DFT results

* hydroxylated (0001) surface of α-quartz SiO2 with 9.7 geminal Si-OH groups per nm², etch step (*O)2SiF2 + CH2F2(g) → (*O)SiF3 + *OCH2F (CH2F2 breaking the Si-O back bond), computational cell spanning 1.44 nm² in the surface plane: r2SCAN+rVV10 length of the newly formed Si–F bond in the product 1.59 angstrom, length of the newly formed O–C bond in the product 1.37 angstrom
* Si(100)-(2×1):F with one F on each dimer atom, etch step (*Ge)2(*SiF)SiF + F2(g) → (*Ge)2SiF2 + *SiF2 (F2 breaking the Si-Si dimer bond; Ge in place of two of the site's Si neighbours), simulation cell with a 1.18 nm² cross-section parallel to the surface: r2SCAN+rVV10 length of the new Si-F bond in the product (shorter of two) 1.58 Å, length of the new Si-F bond in the product (longer of two) 1.58 Å